First-principles data

crystal  symmetry  functional  formation energy [eV/atom]
CsTlF3  R-3  DFT (r2SCAN)  -2.45
HfTiSn  P63/mmc  DFT (r2SCAN)  -0.38
La2SiO4Se  Pbcm  hybrid DFT (HSE06)  -3.21
K2MoO3F2  Pna21  DFT (r2SCAN)  -2.59
ScGa3O3N2  P63/mmc  hybrid DFT (HSE06)  -1.78
MnSbTe2Br  P3m1  r2SCAN+rVV10  -0.50
Ba3AsBr3  Pm-3m  r2SCAN+rVV10  -2.13
Tl4V2O7·2H2O  P-1  r2SCAN+rVV10  -1.59
ordered Ga0.6Al0.4Sb0.2As0.8  Cm  r2SCAN+rVV10  -0.44
K2SrBe2F8  R-3m  r2SCAN+rVV10  -3.64
Na5Bi2H  Amm2  DFT (r2SCAN)  -0.37
half-Heusler TiRuSb  -  DFT (r2SCAN)  -0.54